First-principles data

Within r²SCAN ΔSCF on r²SCAN+rVV10 geometries, a Br atom (no bond to the surface; accepting 3 H bonds from N) of reacted HBr (split into Br (with no bond to the surface) and H (on N)) on β-Si3N4(0001) with 6.0 Si-H and 6.0 NH per nm² (at a coverage of 0.67/nm²) (remark: its lab check passed, but had no case like this; other products may be lower) is found to have an E_B(Br 3d5/2) (adsorbate-free surface E_vac = 0, calibrated to one experimental line) of 71.46 eV.

A Br atom (bonded to Ti of the surface; one of 2 alike) of reacted Br2 (split into 2 × Br (on Ti)) on clean TiN(100) surface (at a coverage of 0.86/nm²) was studied in r²SCAN ΔSCF on r²SCAN+rVV10 geometries (remark: its lab check passed, but had no case like this; other products may be lower), where its Br 3d5/2 BE (vs. E_F, one-point calibration to experiment) equals 68.37 eV.